Computed values

LAK on r²SCAN geometries run on InP (F-43m) with Sc on 6.25% of the In sites (1.2×10²¹ cm⁻³), periodic array of neutral dopants, at the undoped r2SCAN+rVV10 lattice, no spin-orbit coupling (remark: not checked against measurements) finished: mean energy of the lowest Sc d level in the conduction band (above the valence band edge) = 2.63 eV, bottom of the lowest Sc d level in the conduction band (above the valence band edge) = 2.28 eV, top of the lowest Sc d level in the conduction band (above the valence band edge) = 3.75 eV, filling of the lowest Sc d level in the conduction band = 0.0 %, share on Sc of the lowest Sc d level in the conduction band = 54 %